{"compound": "clean Si(001)-2×1, with its top layer of Ge", "system": "reaction AsH3(g) → AsH2* + H* (dissociative adsorption) at the two atoms of one dimer (bare Ge and bare Ge), 2.36 nm² cell", "method": "transition-state theory on rev-vdW-DF2//r2SCAN+rVV10", "remark": "r2SCAN+rVV10 missed its lab check on barriers", "log10 of the rate of crossing the barrier in s⁻¹ (from the gas at 1 Torr, per free site, 400 °C)": 1.6, "log10 of the rate of crossing the barrier in s⁻¹ (from the gas at 1 Torr, per free site, 600 °C)": 1.9, "log10 of the rate of crossing the barrier in s⁻¹ (from the gas at 1 Torr, per free site, 800 °C)": 2.1, "log10 of the rate of crossing the barrier in s⁻¹ (from the gas at 1 Torr, per free site, 1000 °C)": 2.2, "log10 of the rate constant of crossing the barrier in s⁻¹ (from the adsorbed state, 400 °C)": 7.4, "log10 of the rate constant of crossing the barrier in s⁻¹ (from the adsorbed state, 600 °C)": 8.6}
{"compound": "Si(100)-(2×1), with one H on each dimer atom", "system": "etch step (*Si)2(*SiH)SiH + NF2(g) → (*Si)2(*SiH)Si• + NHF2(g) (NF2• taking H), 1.18 nm² cell", "method": "transition-state theory on r2SCAN+rVV10", "remark": "this method missed its lab check on barriers; semilocal DFT tends to lower or remove radicals' barriers", "log10 of the rate of crossing the barrier in s⁻¹ (from the gas at 1 Torr, per free site, 25 °C)": -2.2, "log10 of the rate of crossing the barrier in s⁻¹ (from the gas at 1 Torr, per free site, 250 °C)": -0.1, "log10 of the rate of crossing the barrier in s⁻¹ (from the gas at 1 Torr, per free site, 600 °C)": 1.2, "log10 of the rate constant of crossing the barrier in s⁻¹ (from the adsorbed state, 25 °C)": 5.7}
{"compound": "α-cristobalite SiO2(101) with 4.9 single silanols per nm²", "system": "reaction Hf-O-H* + ZnEt2 → Hf-O-ZnEt* + C2H6 (next cycle's ligand exchange; following O-H* + HfCl4 → O-HfCl3* + HCl and then O-HfCl3* + H2O → O-HfCl2(OH)* + HCl and then O-HfCl2(OH)* + H2O → O-HfCl(OH)2* + HCl and then O-HfCl(OH)2* + H2O → O-Hf(OH)3* + HCl; the grafted Hf is bonded to one O and one OH of the surface), 1.63 nm² cell", "method": "transition-state theory on HSE06-D3(BJ)//r2SCAN+rVV10", "remark": "r2SCAN+rVV10 missed its lab check on barriers", "log10 of the rate of crossing the barrier in s⁻¹ (from the gas at 1 Torr, per free site, 100 °C)": -0.7, "log10 of the rate of crossing the barrier in s⁻¹ (from the gas at 1 Torr, per free site, 200 °C)": -0.5, "log10 of the rate of crossing the barrier in s⁻¹ (from the gas at 1 Torr, per free site, 300 °C)": -0.3, "log10 of the rate of crossing the barrier in s⁻¹ (from the gas at 1 Torr, per free site, 400 °C)": -0.1, "log10 of the rate constant of crossing the barrier in s⁻¹ (from the adsorbed state, 100 °C)": 2.5, "log10 of the rate constant of crossing the barrier in s⁻¹ (from the adsorbed state, 200 °C)": 4.8}
{"compound": "β-Si3N4(0001) with 6.0 NH2 and 6.0 NH per nm²", "system": "reaction N-SiH2Cl* + NH3 → N-SiH2(NH2)* + HCl (co-reactant's ligand exchange; following N-H* + SiH2Cl2 → N-SiH2Cl* + HCl; the grafted Si is bonded to one NH of the surface), 1.50 nm² cell", "method": "transition-state theory on rev-vdW-DF2//r2SCAN+rVV10", "remark": "r2SCAN+rVV10 missed its lab check on barriers; the products lie above the transition state", "log10 of the rate of crossing the barrier in s⁻¹ (from the gas at 1 Torr, per free site, 100 °C)": -2.2, "log10 of the rate of crossing the barrier in s⁻¹ (from the gas at 1 Torr, per free site, 200 °C)": -1.3, "log10 of the rate of crossing the barrier in s⁻¹ (from the gas at 1 Torr, per free site, 300 °C)": -0.7, "log10 of the rate of crossing the barrier in s⁻¹ (from the gas at 1 Torr, per free site, 400 °C)": -0.2, "log10 of the rate constant of crossing the barrier in s⁻¹ (from the adsorbed state, 100 °C)": 4.4, "log10 of the rate constant of crossing the barrier in s⁻¹ (from the adsorbed state, 200 °C)": 5.9}